First-principles data

| Compound | Symmetry | System | Functional | Result | experimental value |
|---|---|---|---|---|---|
| Ge1 O6 Si2 | C222 | -1% biaxial strain in the (100) plane | GGA-PBEsol | unit-cell edge length a 5.194 Å; lattice constant b 8.958 Å; unit cell dimension c 5.612 Å; density 2.859 g/cc; average nearest-neighbor distance ⟨dNN⟩ 1.628 Å; shortest O–neighbor distance in the first coordination shell 1.613 Å | - |
| Bi1 Na3 Se3 | P213 | at 2 GPa | GGA-PBE | unit-cell edge length a 8.788 Å; density 5.039 g/cc; average nearest-neighbor distance ⟨dNN⟩ 2.848 Å; shortest Se–neighbor distance in the first coordination shell 2.758 Å; maximum first-shell Se–neighbour separation r_max 2.758 Å; dilatation ΔV/V -8.144 % | - |
| O3 Sr1 Ti1 | P63/mmc | - | r²SCAN | unit-cell edge length a 5.576 Å; unit cell dimension c 13.74 Å; density 4.940 g/cc; average nearest-neighbor distance ⟨dNN⟩ 2.084 Å; minimum distance from Ti to any other atom 1.902 Å | O3 Sr1 Ti1 (Pm-3m): density = 5.1 g/cm³ |
| ordered In0.75Al0.25As | R3m | +0.75% biaxial strain in the (0001) plane | GGA-PBE | unit-cell edge length a 4.326 Å; unit cell dimension c 41.94 Å; density 4.917 g/cc; average nearest-neighbor distance ⟨dNN⟩ 2.608 Å; shortest As–neighbor distance in the first coordination shell 2.478 Å; maximum first-shell As–neighbour separation r_max 2.690 Å | - |